DFT results

Crystal; Symmetry; Case; Theory; Remark; Result
chromium selenide bromide (CrSeBr); -; 2D slab; r²SCAN+rVV10; -; CBM depth below vacuum 5.67 eV
alpha-cobalt; P6_3/mmc, hexagonal; Be_Co, 1-in-36 replacement; r2SCAN meta-GGA; -; "electronic density of states near the Fermi level (within about 0.4 eV) 0.840 states/eV per atom; spin polarization near the Fermi level -66.00 %; largest local spin magnetic moment μ_spin 1.843 Bohr magnetons"
MgZr2Sn; I4/mmm; neutral Mg-on-Zr antisite, 36-atom cell; r2SCAN meta-GGA; -; "average outward movement of the atoms coordinating the defect site -0.005 angstrom; maximum change in position of a host atom 0.041 angstrom"
Rb2LiRhBr6; P-3m1; (10-10) surface, 12.6 Å film; DFT (PBEsol); -; VBM depth below vacuum 5.17 eV
Mg3Ag12Al; P4/mmm, tetragonal; -; r2SCAN meta-GGA; -; electronic density of states near the Fermi level (within about 0.4 eV) 0.290 states/eV per atom
MgSbSe3; R-3; -; DFT-LDA; -; average volume per atom 25.0 A^3/atom
TaIrRhZn; I-4m2; neutral Ta-on-Zn antisite, 32-atom cell, from the pure elements; BEEF-vdW; doubtful: it includes the strain energy of another functional's geometry; E_f 1.00 eV
GaAl2P2As; Cm, monoclinic; Ga_i^0, 36-atom simulation cell, with respect to the elemental phases; revTPSS; doubtful: it includes the strain energy of another functional's geometry; E_f 3.18 eV
K2PdCdHgCl8; Cm; -; HSE06 hybrid DFT; -; "mass per unit volume 3.577 g/cm^3; mean distance to the closest neighbouring atom 2.492 angstrom; lattice parameter a 11.47 angstrom; unit cell dimension b 6.836 angstrom; lattice parameter c 9.653 angstrom; cell angle beta (conventional cell) 106.6 degrees"
Hf3IrAl3Si2(10-10) slab; P-62m, hexagonal; 11.3 Å slab; optB88-vdW; -; calculated band gap 0.00 eV
calcium peroxide (CaO2); C2/c, monoclinic; Na_Ca, 1-in-18 replacement; r2SCAN meta-GGA; -; "lattice parameter a 7.082 angstrom; unit cell dimension b 3.558 angstrom; lattice parameter c 6.683 angstrom; average distance from the dopant site to its 8 nearest neighbors 2.453 angstrom; per-atom volume change ΔV/V_0 0.049 %"
Cd2SnGeP4; I-4, tetragonal; -; MS0; doubtful: it includes the strain energy of another functional's geometry; E_form -0.10 eV atom⁻¹
CdZn4S3Se2(100) slab; I-4m2, tetragonal; 7.8 Å slab; r2SCAN meta-GGA; -; specific surface energy 0.44 J m⁻²
Ti4In3; P63/m; (0001) surface, 11.8 Å film; DFT (PBEsol); -; electron work function 4.36 eV
Pd7Al3; P-1, triclinic; Hg_Al (10-fold site), 1-in-9 replacement; BEEF-vdW; -; electronic density of states near the Fermi level (within about 0.4 eV) 0.317 states/eV per atom
Pd2NiAu(10-10) slab; R-3m, rhombohedral; 4.8 Å slab; PBEsol+SOC; -; "electronic density of states near the Fermi level (within about 0.2 eV) 1.425 states/eV per atom; largest local spin magnetic moment μ_spin 0.952 Bohr magnetons; largest magnitude of the atomic orbital moment μ_L 0.120 Bohr magnetons"
α-quartz silica; P3_221, trigonal; Pb_Si, 1-in-9 replacement; DFT-LDA; doubtful: it includes the strain energy of another functional's geometry; substitutional energy 7.35 eV
Ba3Ru2BiO9; P-3m1, trigonal; N_O (next to 1 Ru), 1-in-18 replacement; DFT (PBEsol); -; electronic density of states near the Fermi level (within about 0.4 eV) 0.554 states/eV per atom
VPt8; I4/mmm; -; DFT (PBEsol); -; E_form -0.29 eV atom⁻¹
Sc4PtAu3; Pmmm, orthorhombic; Vac_Sc^0 (next to 8 Au), 32-atom host supercell; HSE06 hybrid DFT; -; electronic density of states near the Fermi level (within about 0.4 eV) 0.500 states/eV per atom
Ga3PAsSb; Cmc2_1, orthorhombic; -; SevenNet-0 (machine-learned potential); without LO-TO splitting; highest phonon wavenumber at q = 0 (without LO–TO splitting) 318 cm⁻¹
Mg4Sn3; Immm; neutral Sn interstitial, 35-atom cell, Mg-rich; r²SCAN+rVV10; doubtful: it includes the strain energy of another functional's geometry; E_f 1.61 eV
Rb2TlBr3(100) slab; Immm, orthorhombic; 9.5 Å slab; AM05; doubtful: it includes the strain energy of another functional's geometry; specific surface energy 0.19 J m⁻²
Cs4AuBr3; Cmmm, orthorhombic; -; DFT (PBEsol); -; average volume per atom 46.1 A^3/atom
RbLiCdS2; C2/m; (010) surface, 4.2 Å film; r²SCAN+D3(BJ)-ATM; doubtful: it includes the strain energy of another functional's geometry; specific surface energy 0.47 J m⁻²
Y2HfGa2; P4/mbm; (100) surface, 18.2 Å film; v2-sregTM; -; electronic density of states near the Fermi level (within about 0.2 eV) 1.058 states/eV per atom
Sr3Pd2As3; P2_1/m, monoclinic; Vac_Pd^0, 32-atom host supercell; optB88-vdW; -; electronic density of states near the Fermi level (within about 0.4 eV) 0.373 states/eV per atom
Sr2Ir3CuGe4; C222, orthorhombic; Si_Ge (site 1 of 3), 1-in-12 replacement; DFT (PBEsol); -; electronic density of states near the Fermi level (within about 0.4 eV) 0.568 states/eV per atom
Cs2NiH4(100) slab; I4/mmm, tetragonal; 6.1 Å slab; DFT-LDA; -; specific surface energy 0.25 J m⁻²
wurtzite BeO; P63mc; H substituting for O, 1 in 36; DFT (PBEsol); -; substitutional energy 8.98 eV
MnPdP; P31m, trigonal; P_Mn^0, 27-atom host supercell; r2SCAN meta-GGA; -; "electronic density of states near the Fermi level (within about 0.4 eV) 0.522 states/eV per atom; spin polarization near the Fermi level -14.41 %; total magnetic moment per cell 21.77 Bohr magnetons; largest local spin magnetic moment μ_spin 3.229 Bohr magnetons"
mitrofanovite Pt3Te4; -; Fe_Pt (next to 3 Pt and 3 Te), 1-in-12 replacement; DFT (PBEsol); -; substitutional energy 1.18 eV